First-principles data

Within DFT-HSE06, O interstitial near the amorphous SiO2/amorphous InGaZnO4 interface (in the amorphous InGaZnO4 layer, 6.2 Å away from interface 2, +2 state bound to 1 In + 1 O + 1 Zn, -2 state to 2 Ga + 1 In + 1 Zn) (remark: one site in one model; a metastable level; the defect moves or rebonds away from this site; this method missed its lab check) is found to have a transition level above valence band of amorphous InGaZnO4 (+1/0) of 1.12 eV, a transition level below conduction band of amorphous InGaZnO4 (+1/0) of 1.50 eV, a transition level above valence band of amorphous SiO2 (+1/0) of 2.30 eV and a transition level below conduction band of amorphous SiO2 (+1/0) of 5.17 eV.

O interstitial near the amorphous Al2O3/amorphous InGaZnO4 interface (5.3 Å into the amorphous InGaZnO4 from interface 2, bonded to 1 Ga + 1 O + 1 Zn at charge +2, bonded to 1 Ga + 2 In at charge -2) was studied in HISS (remark: one site in one model; a metastable level in HSE06; the glass itself may hold the carrier; the same calculation in HSE06 missed its lab check), where its transition level above valence band of amorphous InGaZnO4 (0/-1) equals 2.81 eV.